Relaxed structures from a DFT study of In on Si's site near the interface of amorphous SiO2 on amorphous InGaZnO4

They can include metastable forms and reference structures, such as a clean host or a free molecule. Learned potentials proposed many of the starting structures, and made any amorphous part.

A periodic cell (Ga40In41O300Si69Zn40, charge +1), relaxed in HSE06:
490
Lattice="11 11 0 -11 11 0 0 0 26.3236" pbc="T T T"
O -4.114 4.553 0.046
O -4.126 15.559 0.016
O 7.646 9.972 0.148
Si -1.688 10.087 0.078
Si 9.341 10.098 0.074
O -6.256 10.325 0.055
O 4.738 10.318 0.062
O -3.378 9.978 0.185
O -1.233 11.558 0.375
O 9.762 11.565 0.438
O -4.278 12.9 0.447
O 6.703 12.897 0.382
O 1.56 7.49 0.525
O 1.575 18.485 0.538
Zn 0.441 5.81 0.587
Zn -2.147 13.154 0.57
Zn 8.833 13.161 0.572
O -6.351 14.759 0.586
O 4.639 14.776 0.553
Zn 0.446 16.808 0.592
O 2.16 2.497 0.736
Ga -4.731 11.158 0.736
Ga 6.282 11.154 0.704
O 2.148 13.502 0.727
O -8.885 10.438 0.829
O 2.098 10.441 0.815
In -5.595 5.81 0.933
In 5.402 5.806 0.935
O -1.46 6.051 1.012
O -1.456 17.05 1.017
O -4.325 7.459 1.121
O 6.675 7.455 1.115
O -0.98 20.05 1.139
O -0.998 9.065 1.158
In -2.356 7.618 1.884
Ga 0.935 8.755 1.892
In -2.353 18.622 1.878
Ga 0.938 19.741 1.912
Zn 2.995 3.88 1.983
Zn 3.002 14.88 1.968
O -1.938 3.212 2.175
O 1.048 4.732 2.192
In -9.109 12.008 2.208
In 1.88 12.015 2.199
O -1.933 14.221 2.166
O 1.051 15.739 2.203
O -4.961 10.791 2.502
O 6.06 10.8 2.472
O 4.318 5.416 2.68
Zn -6.405 9.406 2.736
Zn 4.612 9.413 2.706
O 4.32 16.424 2.682
O 2.718 8.487 2.827
Ga -0.309 3.607 2.869
O -8.289 8.481 2.861
Ga -0.309 14.616 2.876
O -0.039 7.513 3.072
O -10.259 10.272 3.14
O 0.738 10.276 3.124
O -0.031 18.509 3.099
O -4.996 13.839 3.218
O 5.997 13.855 3.193
O 3.502 10.964 3.33
O 0.441 13.02 3.346
O 0.463 2.023 3.36
O -7.508 10.954 3.37
Zn -3.139 13.469 3.419
O 3.128 13.557 3.443
O -7.858 13.549 3.46
Zn 7.856 13.485 3.451
Zn 3.662 7.014 3.735
O -2.842 8.567 3.666
O 8.172 8.571 3.652
Ga -5.456 15.513 3.802
Ga 5.546 15.521 3.806
Zn 3.66 18.004 3.761
O -3.996 5.634 3.941
Zn 0.78 5.926 3.88
Zn -3.605 10.315 3.88
Zn 7.4 10.313 3.859
O -3.988 16.607 3.919
Zn 0.794 16.919 3.895
In -5.982 12.217 4.03
In 5.024 12.222 4.007
Ga 2.236 9.868 4.141
O 5.146 8.231 4.242
Ga -8.775 9.859 4.182
O -5.869 8.237 4.279
O 8.549 11.849 4.25
O -2.457 11.854 4.253
O -0.659 4.534 4.495
O -0.651 15.525 4.515
In -0.372 0.621 4.673
In -0.378 11.645 4.69
Zn 6.837 7.409 4.828
In -1.047 8.197 4.764
In -1.059 19.169 4.794
O 2.405 6.148 4.908
Zn -4.169 7.42 4.862
O 2.403 17.158 4.949
Ga -8.456 13.215 5.176
Ga 2.552 13.232 5.168
O -4.853 10.921 5.3
O 6.145 10.913 5.266
In -2.601 4.956 5.367
O -9.263 11.573 5.436
O 1.733 11.594 5.404
In -2.599 15.941 5.368
O -6.248 15.592 5.458
O 4.748 15.602 5.462
O 7.274 14.184 5.608
O -8.36 9.023 5.734
O 2.68 9.036 5.679
O -0.389 9.843 5.718
O -3.737 14.184 5.657
O -0.426 20.835 5.733
O -2.433 17.954 5.82
O -2.404 6.981 5.853
O -6.759 12.89 5.941
O 4.251 12.908 5.909
Zn -5.973 9.329 5.99
Zn 5.028 9.333 5.963
O 0.175 7.018 6.063
O 0.166 18.005 6.124
O -0.918 1.878 6.309
O 1.853 3.567 6.276
Zn -0.154 3.672 6.325
Ga 3.137 5.008 6.269
O -0.959 12.889 6.346
O 1.849 14.572 6.273
Ga 3.137 15.993 6.295
In -3.135 12.27 6.379
In 7.898 12.268 6.361
Zn -0.152 14.671 6.367
Ga 1.88 7.557 6.457
Ga 1.869 18.534 6.518
Ga 5.631 14.534 6.74
Ga -5.377 14.535 6.756
O -4.777 7.978 6.963
O 6.213 7.988 6.955
In 2.017 10.514 7.232
O -1.594 4.788 7.272
In -8.988 10.492 7.277
O -2.765 10.502 7.347
O -1.613 15.788 7.311
O 3.003 6.433 7.404
O 8.185 10.521 7.422
Ga -1.029 6.646 7.465
O 2.973 17.393 7.458
Ga -1.007 17.622 7.534
Zn -0.915 9.814 7.591
O -6.747 10.183 7.602
O 4.243 10.19 7.572
O 6.127 12.865 7.64
Zn -0.96 20.831 7.608
O -4.45 4.919 7.708
Ga -6.48 11.998 7.669
Ga 4.504 12.008 7.651
O -4.885 12.888 7.715
O -4.481 15.901 7.76
Ga -3.471 8.898 7.851
Ga 7.513 8.88 7.889
O -7.046 14.921 7.864
O 3.969 14.902 7.892
O 1.515 8.652 8.076
O 2.747 12.282 8.21
O 1.554 19.623 8.184
Zn -0.655 1.665 8.318
O -1.803 8.143 8.309
O -8.238 12.265 8.278
Zn -0.688 12.667 8.35
O -1.808 19.129 8.261
Ga 2.36 3.059 8.405
Zn -5.316 6.648 8.383
Zn 5.637 6.695 8.351
O -10.677 11.004 8.443
O 0.326 11.025 8.435
Ga 2.355 14.044 8.44
O 8.472 13.228 8.484
Ga -3.052 4.035 8.599
O -2.565 13.231 8.61
Ga -3.066 15.052 8.629
O 0.532 3.262 8.732
O 0.325 6.154 8.706
O 0.519 14.271 8.731
O 0.326 17.148 8.815
In 2.205 7.021 9.327
In 2.274 17.972 9.4
O -6.653 7.668 9.493
O 4.268 7.723 9.474
Ga 6.821 12.503 9.466
Ga -0.239 4.699 9.645
O 6.822 9.181 9.589
O -4.126 9.261 9.557
Ga -4.214 12.56 9.613
In -6.232 9.631 9.745
In 4.739 9.671 9.729
O 5.033 11.749 9.709
Zn -6.214 15.177 9.736
Ga -0.243 15.661 9.724
O -5.941 11.717 9.792
Zn 4.82 15.088 9.782
O -2.073 4.918 9.915
Zn 0.871 9.732 9.938
O 6.621 14.334 9.962
O -2.096 15.927 9.968
Zn 0.861 20.613 9.963
O -4.451 14.382 10.091
O -7.893 14.044 10.204
O 3.087 14.061 10.238
O 6.268 6.288 10.326
O 3.43 5.598 10.416
O -4.69 6.23 10.426
O 3.527 16.579 10.538
O -8.163 10.085 10.708
O 2.813 10.16 10.738
O -0.845 10.405 10.72
O 10.211 10.307 10.758
In -8.014 12.103 10.763
O 1.265 8.078 10.939
In -2.555 9.288 10.861
O 7.694 11.733 10.918
In 3.141 12.162 10.946
In 8.291 9.614 10.962
Ga -3.109 17.028 11.115
O 1.383 19.014 11.094
Ga -3.102 5.799 11.213
Ga 4.7 6.809 11.207
O -3.39 12.001 11.205
O 0.539 5.057 11.267
Ga -6.227 6.757 11.311
O 0.596 16.028 11.32
O -1.117 13.707 11.42
O -1.217 2.588 11.493
Zn 2.412 4.324 11.466
O -2.073 7.286 11.643
Zn 2.459 15.325 11.557
O -2.032 18.407 11.634
Ga -0.568 0.878 11.709
Ga -0.531 11.971 11.69
O 1.189 1.386 11.848
O 1.229 12.483 11.913
In 7.753 13.703 11.878
In -3.113 14.013 11.89
O 4.718 8.562 12.046
O -6.269 8.501 12.073
In 0.071 6.968 12.25
O 5.704 13.485 12.349
In 0.17 17.916 12.353
O -3.468 4.676 12.605
O -5.365 13.678 12.61
O -3.503 15.936 12.574
Zn -0.126 3.795 12.684
In -8.323 8.986 12.713
In 2.65 9.028 12.665
O -3.525 9.434 12.704
Zn -0.048 14.824 12.737
O 4.439 5.786 12.809
O 7.512 9.41 12.908
O -7.423 12.004 12.905
O 3.592 12.074 13.015
O 4.535 16.761 13.084
Zn -3.127 11.344 13.158
O 2.049 3.821 13.281
O 9.847 11.013 13.318
O -1.12 11.125 13.29
O 1.831 7.265 13.4
Si -5.984 12.354 13.419
O 2.191 17.989 13.443
Si 5.083 12.527 13.529
O 2.346 15.31 13.452
O -0.686 5.497 13.636
Zn -2.521 7.947 13.605
O -0.688 8.51 13.557
Ga -5.245 9.125 13.551
Ga 5.709 9.155 13.568
O -0.727 16.512 13.635
Zn -2.463 18.87 13.573
O -5.056 11.135 13.73
O 5.884 11.113 13.689
Zn 7.844 11.207 13.715
O -0.562 19.409 13.676
O -9.664 10.265 13.785
O 1.3 10.288 13.792
In -9.269 12.689 13.892
O -2.771 13.187 13.9
In 5.874 15.234 13.9
In -5.094 16.057 13.936
Si 3.076 16.695 13.914
In 1.742 12.483 13.994
O 8.167 13.092 14.037
In 2.676 5.604 14.078
Si -0.27 9.966 14.077
O -5.739 13.867 14.094
Si -0.216 20.921 14.11
O -0.183 2.53 14.199
O -0.104 13.582 14.19
O 6.638 7.578 14.462
O -4.286 7.803 14.518
O -6.912 9.247 14.521
O 4.079 9.157 14.577
O 5.073 13.534 14.761
Si -1.556 13.542 14.932
Si -1.586 2.518 14.998
Si -1.166 5.431 15.172
Si -1.149 16.456 15.191
O -2.262 6.628 15.427
O -1.866 4.026 15.524
O -4.591 5.297 15.506
O -1.835 15.038 15.499
O 3.435 16.674 15.499
O -2.191 17.714 15.465
O 3.902 5.65 15.623
O -0.729 10.065 15.629
Si -3.911 6.696 15.679
O -8.474 12.793 15.737
O -4.339 16.245 15.744
O -0.693 21.073 15.659
Si -3.816 17.745 15.786
O 2.152 12.8 15.907
O 0.165 5.6 16.091
Si -6.917 9.629 16.116
O 0.136 16.645 16.123
Si 4.088 9.581 16.159
O -1.44 12.536 16.184
O -1.395 1.55 16.273
O 5.379 10.528 16.346
O -5.666 10.632 16.303
O -8.25 10.358 16.645
O 2.765 10.357 16.639
O -3.146 10.652 16.596
O 7.872 10.7 16.558
Si -1.569 10.998 16.645
Si 9.463 10.997 16.678
O 4.383 14.71 17.032
Si 3.615 16.108 17.012
Si 3.807 5.097 17.125
O -4.227 7.291 17.142
O 4.323 8.326 17.141
O -6.631 8.369 17.053
Si -8.44 11.927 17.078
O -6.505 14.649 17.124
O 6.807 7.442 17.176
Si 2.497 11.891 17.159
Si -4.515 11.13 17.306
Si 6.492 11.164 17.303
O -4.678 12.734 17.445
O 6.304 12.766 17.395
O 2.24 4.988 17.586
Si 0.693 5.467 17.614
Si 0.613 16.481 17.645
O 2.135 15.954 17.665
Si -5.65 7.421 17.911
Si 4.949 13.51 17.923
Si 5.389 7.459 17.985
O -9.776 12.067 17.974
O 3.802 12.377 17.999
Si -6.011 13.445 18.049
O 4.512 17.055 17.982
O 4.674 6.023 18.145
O -1.031 10.744 18.135
O -7.211 12.36 18.064
O 9.986 10.729 18.17
O 1.3 11.91 18.237
O 0.605 6.952 18.252
O 0.534 17.967 18.288
O -0.263 4.471 18.463
O -0.376 15.5 18.474
O -4.631 10.504 18.784
O 6.437 10.566 18.803
Si 0.007 0.713 18.958
Si -0.06 11.677 19.035
O -0.862 2.031 19.297
O -0.901 13.035 19.275
O -5.253 8.03 19.364
O 5.813 8.088 19.416
O 5.312 14.088 19.397
O -5.635 14.009 19.517
O 2.605 8.059 19.608
O 2.555 19.064 19.624
Si 1.152 7.351 19.708
Si 1.097 18.364 19.733
Si -0.583 3.541 19.754
Si -0.64 14.543 19.75
Si -5.177 9.552 19.952
Si 5.867 9.623 19.971
O -10.475 11.014 20.307
O 3.161 4.056 20.448
O -6.703 9.887 20.382
O 4.324 9.923 20.368
O 0.274 10.991 20.448
O 0.154 8.37 20.46
O 3.118 15.064 20.469
O 0.114 19.409 20.477
O 1.311 6.001 20.566
O 1.258 17.02 20.602
O 0.71 3.479 20.711
O -1.831 4.088 20.651
O 0.663 14.493 20.694
Si -6.277 14.827 20.737
Si 4.696 14.843 20.665
O -1.885 15.072 20.663
Si -7.715 8.75 20.902
Si 3.321 8.773 20.88
O -5.656 16.31 20.945
O 5.309 16.33 20.882
Si 1.797 4.574 21.112
Si 1.75 15.581 21.118
Si 0.597 9.683 21.315
O -4.306 9.752 21.284
O 6.711 9.826 21.317
Si 0.613 20.735 21.277
O 4.041 7.599 21.748
O 2.159 9.518 21.714
O -6.99 7.58 21.758
O -8.863 9.479 21.772
O 4.959 13.984 22.006
Si -5.989 6.36 22.088
Si 5.043 6.386 22.113
O -6.08 13.984 22.097
Si -2.171 3.954 22.231
Si -2.186 14.979 22.248
O -4.555 6.965 22.463
O 6.479 7.002 22.468
O 7.545 14.014 22.475
O -3.487 14.075 22.532
O -0.264 20.968 22.588
O 1.952 4.732 22.702
O -0.182 9.775 22.704
O 1.893 15.725 22.713
O -2.121 8.025 22.827
Si -4.245 10.362 22.796
Si 6.714 10.393 22.846
O -2.094 19.092 22.842
O -2.477 5.402 22.933
O -4.901 11.835 22.887
O -2.437 16.451 22.926
O -0.848 3.428 22.996
O 6.037 11.853 22.951
Si -4.888 13.429 23.028
Si 6.113 13.452 22.992
O -0.864 14.435 23
O -2.66 10.594 23.081
Si -3.151 6.855 23.203
O 8.282 10.641 23.185
Si -3.111 17.902 23.205
O 4.366 16.514 23.335
O 4.399 5.558 23.376
Si -1.577 9.451 23.395
Si 9.428 9.537 23.39
Si 2.941 5.056 23.92
O -4.902 9.382 23.873
O 6.038 9.379 23.879
Si 2.912 16.044 23.907
O 5.813 13.969 24.502
Si -0.447 3.463 24.567
O -5.201 13.868 24.555
Si -0.451 14.463 24.568
O 2.377 6.336 24.75
O 2.383 17.335 24.75
O 0.722 2.383 24.837
O 2.967 3.69 24.805
O -3.401 6.885 24.815
O 0.709 13.372 24.83
O 2.952 14.679 24.791
O -3.364 17.917 24.818
O -1.331 9.397 24.981
O -1.229 20.478 24.961
O -8.168 9.084 25.093
O 2.833 9.082 25.087
O -8.045 11.917 25.126
O 2.955 11.916 25.122
O -0.128 4.952 25.166
O -0.122 15.948 25.174
O -1.881 3.194 25.315
O -1.885 14.202 25.318
Si 2.231 2.368 25.439
Si 2.219 13.361 25.431
In -4.787 8.438 25.634
In 6.208 8.431 25.633
In -2.301 5.272 25.67
Si 2.762 7.576 25.721
In -2.298 16.279 25.673
Si 2.767 18.574 25.722
Si -7.852 10.479 25.903
Si 3.144 10.477 25.899
Si -5.045 14.214 26.122
Si 5.948 14.233 26.088
O -6.677 7.289 26.195
O 4.315 7.284 26.202

A periodic cell (Ga40In41O300Si69Zn40, net moment 1 μB), relaxed in HSE06:
490
Lattice="11 11 0 -11 11 0 0 0 26.3236" pbc="T T T"
O -4.124 4.559 0.01
O -6.225 10.325 0
O 4.756 10.326 0.025
O -4.125 15.561 0
Si -1.683 10.087 0.081
Si 9.33 10.088 0.081
O -3.372 9.976 0.174
O 7.637 9.971 0.15
O -1.234 11.561 0.369
O 9.76 11.556 0.429
O -4.272 12.901 0.435
O 6.711 12.901 0.398
O 1.555 7.498 0.513
O 1.562 18.496 0.523
Zn 0.436 5.809 0.593
Zn -2.147 13.157 0.583
Zn 8.839 13.154 0.586
O -6.349 14.757 0.569
O 4.645 14.773 0.569
Zn 0.438 16.811 0.591
O 2.171 2.5 0.723
Ga -4.72 11.16 0.722
Ga 6.284 11.158 0.709
O 2.164 13.507 0.721
O -8.843 10.456 0.814
O 2.126 10.457 0.803
In -5.6 5.811 0.931
In 5.391 5.805 0.911
O -1.471 6.055 0.984
O -1.466 17.052 1.005
O -4.349 7.47 1.119
O 6.651 7.46 1.111
O -0.996 20.04 1.148
O -1 9.066 1.165
In -2.372 7.615 1.857
Ga 0.94 8.732 1.901
In -2.379 18.612 1.871
Ga 0.933 19.717 1.919
Zn 2.988 3.88 1.978
Zn 2.998 14.88 1.979
O -1.95 3.218 2.18
O 1.044 4.729 2.187
In -9.094 12.005 2.196
In 1.907 12.013 2.193
O -1.941 14.224 2.175
O 1.053 15.735 2.189
O -4.957 10.773 2.48
O 6.063 10.782 2.47
O 4.319 5.407 2.662
Zn -6.389 9.383 2.743
Zn 4.628 9.393 2.716
O 4.316 16.415 2.68
O -8.275 8.464 2.849
O 2.73 8.475 2.817
Ga -0.31 3.599 2.862
Ga -0.305 14.607 2.861
O -0.024 7.489 3.059
O -10.251 10.253 3.113
O 0.756 10.261 3.116
O -0.022 18.488 3.093
O -5.001 13.827 3.189
O 5.988 13.832 3.187
O 0.442 1.998 3.314
O 3.515 10.953 3.325
O 0.441 13.004 3.308
O -7.491 10.936 3.36
O -7.875 13.532 3.434
Zn -3.137 13.489 3.458
O 3.124 13.546 3.45
Zn 7.85 13.477 3.456
O -2.839 8.557 3.637
O 8.172 8.559 3.647
Zn 3.667 7 3.731
Zn -3.582 10.309 3.847
Ga -5.446 15.504 3.776
Ga 5.539 15.499 3.8
Zn 3.663 17.993 3.769
O -3.997 5.602 3.914
Zn 0.783 5.909 3.908
Zn 7.4 10.297 3.867
O -3.981 16.603 3.903
Zn 0.802 16.904 3.902
In -5.966 12.199 4.015
In 5.034 12.202 4.022
Ga 2.254 9.857 4.138
O 5.151 8.209 4.242
Ga -8.769 9.851 4.164
O -2.437 11.843 4.233
O 8.544 11.837 4.247
O -5.855 8.215 4.286
O -0.647 4.51 4.492
O -0.635 15.515 4.497
In -0.374 0.616 4.654
In -1.047 8.175 4.741
In -0.356 11.627 4.658
Zn -4.151 7.393 4.839
Zn 6.838 7.395 4.84
In -1.05 19.165 4.778
O 2.427 6.124 4.906
O 2.412 17.135 4.948
Ga -8.453 13.202 5.159
Ga 2.566 13.211 5.182
In -2.597 4.927 5.349
O -4.817 10.901 5.274
O 6.138 10.879 5.267
O -9.271 11.561 5.394
O 1.747 11.566 5.4
O -6.235 15.566 5.434
In -2.583 15.942 5.351
O 4.753 15.579 5.46
O -3.695 14.165 5.595
O 7.274 14.16 5.596
O -8.387 9.009 5.714
O 2.698 9.015 5.669
O -0.438 9.838 5.692
O -0.434 20.833 5.718
O -2.402 6.947 5.791
O -2.42 17.951 5.809
O -6.759 12.866 5.897
O 4.262 12.887 5.92
O 0.198 6.997 6.023
Zn -5.915 9.316 5.986
Zn 5.018 9.305 5.974
O 0.176 18.006 6.108
O -0.907 1.863 6.3
O 1.866 3.557 6.258
Zn -0.139 3.657 6.341
Ga 3.16 4.986 6.271
O -0.908 12.861 6.32
O 1.864 14.559 6.272
Zn -0.134 14.652 6.34
Ga 3.149 15.982 6.3
In -3.083 12.245 6.354
In 7.919 12.265 6.371
Ga 1.901 7.533 6.459
Ga 1.877 18.523 6.522
Ga -5.348 14.53 6.724
Ga 5.634 14.516 6.747
O 6.22 7.961 6.947
O -4.748 7.968 6.987
In -9.006 10.481 7.243
In 2.032 10.488 7.243
O -1.586 4.776 7.252
O -1.567 15.784 7.271
O 3.033 6.411 7.405
Ga -0.988 6.615 7.438
O 8.185 10.507 7.413
O -2.786 10.523 7.454
O 2.989 17.387 7.455
Ga -0.996 17.619 7.513
Zn -0.918 9.799 7.57
O -6.752 10.16 7.551
O 4.246 10.161 7.59
Ga -6.5 11.982 7.631
O 6.133 12.843 7.641
O -4.876 12.855 7.609
Zn -0.961 20.82 7.598
O -4.434 4.905 7.691
Ga 4.516 11.974 7.672
O -4.436 15.903 7.694
Ga -3.442 8.866 7.904
Ga 7.513 8.865 7.877
O -7.018 14.889 7.85
O 3.985 14.903 7.9
O 1.538 8.619 8.051
O -1.763 8.113 8.22
O -8.261 12.254 8.195
O 2.754 12.268 8.203
O -1.803 19.118 8.249
O 1.575 19.619 8.184
Zn -0.646 1.654 8.325
Zn -0.658 12.649 8.346
Ga 2.365 3.035 8.394
Zn -5.294 6.63 8.394
Zn 5.66 6.673 8.373
O -10.683 10.986 8.43
O 0.326 10.988 8.435
O -2.537 13.238 8.495
O 8.482 13.227 8.467
Ga 2.387 14.03 8.453
Ga -3.043 4.035 8.6
Ga -3.039 15.047 8.585
O 0.535 3.253 8.71
O 0.373 6.109 8.659
O 0.55 14.253 8.742
O 0.36 17.159 8.787
In 2.239 7.002 9.34
Ga -4.22 12.527 9.426
In 2.292 17.975 9.406
O -6.642 7.645 9.503
O 4.305 7.688 9.492
Ga 6.822 12.494 9.461
Ga -0.229 4.695 9.637
O -4.138 9.176 9.603
O 6.833 9.166 9.577
In -6.244 9.621 9.68
O -5.974 11.718 9.664
O 5.04 11.725 9.718
Zn -6.207 15.138 9.746
Ga -0.213 15.675 9.672
In 4.745 9.639 9.782
Zn 4.838 15.11 9.819
O -2.065 4.933 9.903
O -2.052 15.923 9.893
Zn 0.841 9.708 9.95
O -4.422 14.331 9.982
O 6.633 14.319 9.95
Zn 0.9 20.63 9.968
O -7.896 14.021 10.183
O 3.122 14.053 10.245
O -4.691 17.233 10.348
O -4.717 6.144 10.429
O 3.478 5.574 10.457
O 3.485 16.58 10.58
O -8.134 10.079 10.696
O 2.814 10.164 10.769
O 10.247 10.307 10.77
O -0.769 10.454 10.826
In -7.935 12.097 10.831
O 1.237 8.058 10.877
In 8.32 9.624 10.917
In -2.697 9.758 10.944
O 7.719 11.738 10.893
O -3.417 11.802 10.931
In 3.159 12.158 10.98
Ga -3.06 16.929 11.126
O 1.386 19.008 11.107
Ga -3.074 5.855 11.212
O 0.545 5.055 11.254
Ga -6.225 6.74 11.328
Ga 4.758 6.766 11.265
O 0.546 15.997 11.326
Zn 2.4 4.31 11.449
O -1.19 13.585 11.425
O -1.172 2.582 11.472
Zn 2.385 15.291 11.549
Ga -0.517 0.878 11.732
O -2.074 7.318 11.682
O -2.017 18.338 11.655
Ga -0.417 11.959 11.845
In -3.197 13.741 11.807
In 7.801 13.72 11.841
O 1.235 1.377 11.863
O 4.739 8.557 12.037
O 1.286 12.634 11.973
O -6.256 8.48 12.099
In 0.071 7.002 12.25
O 5.766 13.486 12.361
In 0.14 17.918 12.353
O -5.244 13.622 12.538
O -3.332 15.72 12.494
O -3.421 4.682 12.586
Zn -0.12 3.831 12.685
In -8.313 8.936 12.719
In 2.666 9.06 12.718
Zn -0.346 14.86 12.659
O 7.534 9.442 12.829
O -3.482 9.525 12.845
O 4.629 5.732 12.872
O -7.369 12.07 12.913
O 3.626 12.124 13.041
O 4.561 16.71 13.084
O 2.117 3.855 13.28
O 1.925 7.214 13.275
O 9.89 11.014 13.332
O -1.112 11.126 13.406
O 2.198 17.881 13.408
Si -5.942 12.486 13.498
Si 5.131 12.537 13.538
O 2.438 15.18 13.478
O -0.654 5.514 13.648
Zn -2.497 7.939 13.556
O -0.642 8.5 13.639
Ga -5.255 9.169 13.57
Ga 5.725 9.171 13.556
Zn -2.487 18.901 13.569
O 5.912 11.116 13.695
Zn 7.879 11.208 13.659
Zn -3.103 11.261 13.746
In -4.996 15.482 13.737
O -0.742 16.525 13.665
O -0.577 19.397 13.698
O -9.636 10.2 13.78
O 1.331 10.309 13.766
O -5.085 11.166 13.756
In -9.195 12.77 13.884
In 5.953 15.227 13.893
Si 3.113 16.626 13.91
In 2.854 5.624 14.05
In 1.903 12.955 14.001
O 8.196 13.09 14.007
O -2.775 13.166 13.995
Si -0.196 9.962 14.137
Si -0.189 20.905 14.122
O -0.157 2.547 14.169
O -0.125 13.681 14.171
O 6.65 7.75 14.469
O -4.3 7.792 14.481
O -6.925 9.238 14.537
O 4.075 9.18 14.567
O -5.972 13.674 14.638
O 5.096 13.55 14.767
Si -1.558 2.522 14.97
Si -1.53 13.574 14.981
Si -1.166 5.44 15.171
Si -1.209 16.478 15.209
O -2.274 6.629 15.414
O -2.313 17.669 15.434
O -1.869 4.025 15.49
O -4.597 5.302 15.516
O -4.539 16.242 15.501
O 3.435 16.645 15.498
O -1.871 15.052 15.552
Si -3.919 6.709 15.652
O -0.666 10.07 15.699
Si -3.967 17.704 15.664
O -0.667 21.071 15.672
O 3.581 5.864 15.846
O -8.599 12.838 15.794
O 2.123 12.9 15.965
O 0.12 5.607 16.141
Si -6.933 9.643 16.123
Si 4.079 9.611 16.146
O 0.07 16.705 16.147
O -1.366 1.556 16.249
O -1.329 12.569 16.223
O -5.653 10.609 16.318
O 5.374 10.556 16.333
O 7.88 10.722 16.541
O -3.129 10.775 16.496
O -8.257 10.392 16.642
O 2.759 10.415 16.597
Si -1.524 11.03 16.666
Si 9.474 11.008 16.666
Si 3.61 16.112 17.021
O -4.248 7.329 17.106
O 6.682 7.268 17.126
O -6.676 8.381 17.07
Si -8.48 11.948 17.104
O 4.369 14.712 17.064
Si 3.636 5.143 17.25
O 4.3 8.388 17.167
Si 2.48 11.924 17.161
O -6.589 14.732 17.176
Si -4.507 11.18 17.278
Si 6.497 11.174 17.286
O -4.717 12.779 17.419
O 6.296 12.775 17.399
Si 0.594 16.521 17.649
Si 0.595 5.472 17.673
O 2.115 15.984 17.651
O 2.105 4.906 17.791
Si -5.66 7.442 17.893
Si 4.943 13.506 17.941
Si 5.316 7.439 17.984
O 3.783 12.386 18.023
Si -6.052 13.495 18.03
O 4.511 17.068 17.979
O -9.781 12.052 18.055
O -7.225 12.383 18.054
O 9.963 10.748 18.174
O -1.091 10.769 18.188
O 1.272 11.889 18.232
O 4.511 6.07 18.269
O 0.542 6.973 18.288
O 0.546 18.003 18.303
O -0.431 4.524 18.497
O -0.384 15.539 18.49
O -4.55 10.527 18.753
O 6.453 10.573 18.786
Si -0.035 0.724 18.993
Si -0.078 11.695 19.057
O -0.906 2.045 19.318
O -5.234 8.057 19.337
O -0.901 13.066 19.286
O 5.835 8.088 19.383
O 5.326 14.079 19.415
O -5.651 14.014 19.512
O 2.576 8.098 19.598
O 2.583 19.099 19.618
Si 1.132 7.377 19.721
Si 1.134 18.386 19.74
Si -0.653 3.561 19.773
Si -0.647 14.574 19.758
Si -5.134 9.581 19.915
Si 5.881 9.616 19.941
O -6.661 9.928 20.343
O 4.34 9.925 20.345
O -10.555 11.031 20.36
O 3.145 4.05 20.482
O 0.146 8.4 20.487
O 0.266 11.024 20.476
O 3.116 15.03 20.458
O 0.152 19.412 20.509
O 1.32 6.039 20.593
O 1.317 17.036 20.593
O 0.671 3.524 20.688
O -1.887 4.088 20.7
O 0.653 14.522 20.703
Si -6.287 14.824 20.739
Si 4.696 14.841 20.67
O -1.891 15.099 20.674
Si -7.676 8.799 20.881
Si 3.322 8.792 20.861
O -5.655 16.302 20.945
O 5.279 16.341 20.872
Si 1.775 4.592 21.11
Si 1.766 15.586 21.112
Si 0.608 9.71 21.332
O -4.273 9.767 21.256
O 6.725 9.813 21.291
Si 0.63 20.747 21.305
O -6.952 7.63 21.746
O 4.038 7.607 21.719
O -8.821 9.543 21.746
O 2.176 9.551 21.709
O 4.958 13.999 22.022
Si -5.982 6.384 22.075
Si 5.031 6.39 22.095
O -6.075 13.971 22.09
Si -2.183 3.949 22.281
Si -2.19 14.982 22.258
O -4.524 6.947 22.431
O 6.469 6.997 22.463
O 7.534 14.018 22.537
O -3.48 14.061 22.528
O -0.219 20.922 22.644
O 1.914 4.729 22.706
O -0.159 9.788 22.729
O 1.912 15.729 22.706
O -2.098 8.019 22.834
Si -4.227 10.354 22.779
Si 6.733 10.384 22.817
O -2.097 19.079 22.838
O -4.891 11.823 22.887
O 6.044 11.84 22.919
O -0.848 3.413 23.01
O -2.467 5.395 23.009
Si -4.884 13.418 23.021
Si 6.098 13.437 23.008
O -0.864 14.439 23.003
O -2.455 16.442 22.957
O -2.645 10.588 23.079
O 8.305 10.635 23.149
Si -3.144 6.865 23.218
Si -3.127 17.904 23.21
O 4.371 16.551 23.332
O 4.372 5.566 23.354
Si -1.559 9.449 23.403
Si 9.434 9.519 23.395
O -4.885 9.354 23.835
Si 2.918 5.067 23.907
O 6.066 9.373 23.857
Si 2.921 16.064 23.903
O -5.198 13.865 24.545
O 5.774 13.918 24.522
Si -0.436 3.451 24.579
Si -0.444 14.468 24.57
O 2.361 6.354 24.732
O 2.374 17.353 24.734
O 0.732 2.369 24.833
O 2.964 3.705 24.797
O -3.415 6.91 24.824
O 0.725 13.386 24.824
O 2.963 14.703 24.793
O -3.38 17.928 24.822
O -1.318 9.392 24.988
O -1.256 20.454 24.97
O -8.163 9.093 25.076
O 2.833 9.095 25.073
O -8.021 11.93 25.102
O 2.969 11.932 25.105
O -0.115 4.941 25.172
O -0.119 15.957 25.167
O -1.869 3.185 25.328
O -1.872 14.201 25.327
Si 2.244 2.373 25.429
Si 2.235 13.377 25.426
In -2.303 5.268 25.642
In 6.193 8.447 25.628
In -4.808 8.453 25.628
Si 2.753 7.588 25.706
In -2.3 16.282 25.655
Si 2.76 18.587 25.712
Si -7.831 10.491 25.878
Si 3.157 10.491 25.881
Si -5.041 14.213 26.111
Si 5.945 14.226 26.097
O -6.689 7.29 26.191
O 4.306 7.287 26.181
